Computed values

1. m-HfO$_2$, Cu interstitial adjacent to an Al substitutional on Hf, charge -1, spin 1/2, about C1 symmetry, nucleus: Hf with 7 O at 2.07 to 2.26 Å and 1 Cu at 2.71 Å, 2.71 Å from the atom with the most spin: DD-PBE0 on HSE06 geometries (remark: hardly checked against measurements for such a metal; this charge is never the stable one; the orbital term is left out, and may be large; the isotropic part lacks core polarization) isotropic hyperfine coupling constant of ¹⁷⁷Hf 2.37 MHz, axial part (A∥ − A$_{iso}$)/2 of the ¹⁷⁷Hf hyperfine tensor 4.50 MHz